Simulation summary

When In2 Te1 (No. 63) is calculated with DFT-PBEsol, the atomic volume is 29 Å³/atom.
When Ba3 Ir1 O6(0 1 0) (No. 12) (12.0 Å film) is calculated with DFT-PBEsol (remark: not the ground state), the D(E) averaged from about 0.2 eV below to about 0.2 eV above EF is 0.320 states/eV per atom, the spin polarisation in the vicinity of the Fermi level is 8.88 % and the highest spin moment of any atom is 1.204 μB.
As measured, bulk Al2 O3 (α (corundum), R-3c) has a band gap of 9.0 eV (approximate value). We ran HSEsol on Al2 O3(0 1 0) (No. 15) (8.6 Å film) and found that its calculated minimum direct band gap is 5.223 eV.
When the neutral arsenic vacancy (VAs) (site 4 of 5) in As5 Ga1 In5 N1 (No. 1) (24-atom cell, from the pure elements) is calculated with DFT-HSE06 (remark: doubtful: it includes the strain energy of another functional's geometry), the formation enthalpy is 2.4 eV.
We ran DFT-HSE06 on O1 Sc2(11-20) (No. 164) (4.8 Å film) and found that its calculated energy band gap is 0.0 eV.
We ran SG4 on Hf4 Ru1 Zn3 (No. 123) (remark: doubtful: it includes the strain energy of another functional's geometry) and found that its formation energy per atom is -0.3 eV atom⁻¹.
When the (010) surface of Ba2GaSnAs (P21/m) (6.9 Å film) is calculated with HSE12, the calculated minimum direct band gap is 0.296 eV.
We ran DFT-PBEsol on a neutral Cs interstitial in Cs2SrPb2Se4 (C2/m) (27-atom cell) and found that its calculated maximum bandgap in the neighbourhood of the Fermi energy is 1.045 eV and its calculated HOMO-LUMO energy gap ΔEHL is 0.000 eV.